{"compound": "TiN/Al0.67Sc0.33N/TiN stack in short circuit ((0001)-oriented wurtzite film, Ti-terminated (111) electrodes)", "system": "8 cation planes thick, ordered alloy with zigzag chains of the rarer cation, rock-salt TiN strained to fit the film, abrupt single-domain model, polarized from bottom to top, with one N moved from the film's outermost layer into the electrode at the top interface, one per 55 Å², neutral cell", "method": "PBEsol on r²SCAN+rVV10 geometries", "remark": "not checked against measurements; the electrode is strained by up to 5.6%", "energy to remove that N from the film and insert it into the electrode [eV]": 7.99}
{"compound": "RuAl/Al0.67Sc0.33N/RuAl stack in short circuit ((0001)-oriented wurtzite film, Ru-terminated (001) electrodes)", "system": "8 cation planes thick, ordered alloy with zigzag chains of the rarer cation, CsCl-type RuAl strained to fit the film, abrupt single-domain model, polarized from bottom to top, with one N moved from the film's outermost layer into the electrode at the top interface, one per 83 Å², neutral cell", "method": "PBEsol on r²SCAN+rVV10 geometries", "remark": "not checked against measurements; the electrode is strained by up to 5.5%", "energy to remove that N from the film and insert it into the electrode [eV]": 2.60}